Simulation summary

At the r2SCAN ΔSCF on r2SCAN+rVV10 geometries level, an O atom (bonded to H and C; donating an H bond to O) of intact adsorbed HCOOH on bare (010) β-Ga2O3 (coverage 0.73 per nm²) (remark: not checked against measurements; the surface is metastable, as it has a lower form; at best metastable, as a reacted form is lower; a bond of the surface opens) shows a XPS chemical shift of O 1s vs. O bonded to H and C in the free HCOOH molecule of -2.96 eV, an O 1s initial-state CLS relative to the O bonded to H and C in the free HCOOH molecule of -1.18 eV and a final-state contribution to the O 1s core-level shift vs. gas-phase HCOOH O bonded to H and C of -1.78 eV.

At the ωB97M-V/SMD//B3LYP-D4 level, hydrolysis of the Si–N bond in the silicon nitride cluster model Si(OH)3-NHSiH3 by water in aqueous solution (4 further explicit waters, in pure water, associative path) (remark: this method missed its lab check; in ωB97M-V/SMD it lies below a neighboring minimum, so is no barrier from that side) shows a ΔG(separated reactants → TS2) at 25 °C (H transfer) of 85.0 kJ/mol and a G(TS3, 2 H transfers) − ΣG(isolated reactants) at 25 °C of 83.5 kJ/mol.